First-principles data

[r2SCAN-D4/SMD//B3LYP-D4] wet hydrolysis step breaking the Si–C bond of Si(OH)3–C6H5, a low-k film cluster model with or without prior plasma exposure, 3 further explicit waters, in pure water, an alternative to the lowest path found, direct path with no adduct (remark: this method missed its lab check): ΔG‡(25 °C, largest rise from reactants or any earlier minimum) = 134.6 kJ/mol
[ωB97M-V/SMD//B3LYP-D4] Si-C cleavage by HF(aq) in SiF3-C(SiH3)3 (cluster model for SiC or SiCO), 3 further explicit waters, etchant at 1 mol/L, associative path (remark: this method missed its lab check): ΔG‡(25 °C, largest rise from reactants or any earlier minimum) = 130.1 kJ/mol, base-10 logarithm of the per-bond Eyring rate in s⁻¹ at 25 °C and an etchant concentration of 1 mol L⁻¹ = -10.0, log_10 of the second-order transition-state theory rate constant per bond in M⁻¹ s⁻¹ (25 °C, dilute limit) = -10.0
[ωB97M-V/C-PCM//B3LYP-D4] aqueous hydrolysis of the Si-O bond of Si(NH2)2(OH)-OSiH3 (SiON cluster model) assisted by NH3, 3 further explicit waters, etchant at 1 mol/L, associative path (remark: this method missed its lab check; probably overstates the barrier, as another protonated group would leave first): ΔG‡(25 °C, largest rise from reactants or any earlier minimum) = 72.7 kJ/mol, base-10 logarithm of the per-bond Eyring rate in s⁻¹ at 25 °C and an etchant concentration of 1 mol L⁻¹ = 0.0
[PBE0-D3(BJ)/SMD//B3LYP-D4] OH⁻-mediated In–P bond scission in the InP model cluster In(OH)2(H2O)-PH2 in water, 1 further explicit water, etchant at 1 mol/L, a second alternative to the lowest path found, hydrolysis (remark: this method missed its lab check; the metal has fewer neighbors than in many solids, so may react far more easily than its film; the metal may hold too few waters; with so few waters the barrier may be far off; ωB97M-V's barriers on metals are below measured ones): ΔG‡(25 °C, largest rise from reactants or any earlier minimum) = 118.2 kJ/mol
[r2SCAN-D4/SMD//B3LYP-D4] aqueous oxidation of the Si-Si bond of SiH(OSiH3)(SiH3)-SiH3 (a cluster model of silicon's native oxide) by ClO⁻, 3 further explicit waters, etchant at 1 mol/L, one-step oxidation (remark: this method missed its lab check; only the oxidant's O transfer was searched, and its Cl transfer may be much faster): ΔG‡(25 °C, largest rise from reactants or any earlier minimum) = 41.9 kJ/mol, base-10 logarithm of the per-bond Eyring rate in s⁻¹ at 25 °C and an etchant concentration of 1 mol L⁻¹ = 5.5
[ωB97M-V/SMD//B3LYP-D4] aqueous oxidation of the Si-H bond of Si-H on the dimer of a nine-atom cage cut from Si(100) and capped with H (a cluster model of silicon) by peracetic acid with HF, 3 further explicit waters, etchant at 1 mol/L, its parts already together, one-step oxidation (remark: this method missed its lab check): ΔG‡(25 °C, largest rise from reactants or any earlier minimum) = 133.4 kJ/mol, per-bond log10 TST rate (rate in s⁻¹) for 1 M preassociated etchant at T = 25 °C = -10.6
[ωB97M-V/C-PCM//B3LYP-D4] aqueous oxidation of the Si-Si bond of SiH(OSiH3)(SiH3)-SiH3 (a cluster model of silicon's native oxide) by H2SO5, 3 further explicit waters, etchant at 1 mol/L, its parts already together, an alternative to the lowest path found, one-step oxidation (remark: this method missed its lab check): ΔG‡(25 °C, largest rise from reactants or any earlier minimum) = 127.9 kJ/mol
[LC-ωPBE-D3(BJ)/SMD//B3LYP-D4] Si–N bond-breaking reaction between HF2⁻ and a cluster mimicking silicon nitride (SiF3-NHSiH3) under aqueous conditions, 2 further explicit waters, etchant at 1 mol/L, an alternative to the lowest path found, associative path (remark: this method missed its lab check; ωB97M-V's Si-N barriers are far below those from measured etch rates): ΔG‡(25 °C, largest rise from reactants or any earlier minimum) = 34.4 kJ/mol
[ωB97M-V/C-PCM//B3LYP-D4] Zr–N bond cleavage in ZrF3-NH2 (a cluster model of an oxidized zirconium nitride surface) by HF2⁻ in aqueous solution, 3 further explicit waters, etchant at 1 mol/L, a path on which the metal first binds the new group (remark: this method missed its lab check; the metal has fewer neighbors than in many solids, so may react far more easily than its film; the metal may hold too few waters; ωB97M-V's barriers on metals are below measured ones): ΔG‡(25 °C, largest rise from reactants or any earlier minimum) = 37.3 kJ/mol, base-10 logarithm of the per-bond Eyring rate in s⁻¹ at 25 °C and an etchant concentration of 1 mol L⁻¹ = 6.3
[r2SCAN-D4/SMD//B3LYP-D4] aqueous peroxyacetic-acid/HF oxidation of the Si-Ge bond in Si(OH)3-GeH3 (a SiGe cluster model), 3 further explicit waters, etchant at 1 mol/L, its parts already together, multistep oxidation (remark: this method missed its lab check; ωB97M-V's barriers for Ge and SiGe are far above those from measured etch rates): ΔG‡(25 °C, largest rise from reactants or any earlier minimum) = 60.4 kJ/mol, per-bond log10 TST rate (rate in s⁻¹) for 1 M preassociated etchant at T = 25 °C = 2.2
[ωB97M-V/C-PCM//B3LYP-D4] oxidation in aqueous solution of the Si-Si bond in Si(OH)-Si at a corner atom of a ten-silicon-atom cage capped with H, mimicking a (111) face, by H2O2 together with HCl, 3 further explicit waters, etchant at 1 mol/L, its parts already together, multistep oxidation (remark: this method missed its lab check): ΔG‡(25 °C, largest rise from reactants or any earlier minimum) = 120.5 kJ/mol, per-bond log10 TST rate (rate in s⁻¹) for 1 M preassociated etchant at T = 25 °C = -8.3
[LC-ωPBE-D3(BJ)/SMD//B3LYP-D4] the aqueous cleavage of the Si-O bond of SiF3-OSi(OH)3 (a cluster model of SiO2) by OH⁻, 4 further explicit waters, etchant at 1 mol/L, associative path (remark: this method missed its lab check): ΔG‡(25 °C, largest rise from reactants or any earlier minimum) = 62.7 kJ/mol, base-10 logarithm of the per-bond Eyring rate in s⁻¹ at 25 °C and an etchant concentration of 1 mol L⁻¹ = 1.8